First-principles data

## CrAlCl6 in C2
spin-polarised G0W0 from HSE06 results
energy of the lowest unoccupied d state relative to the CBM (G0W0 on HSE06): 0.00 eV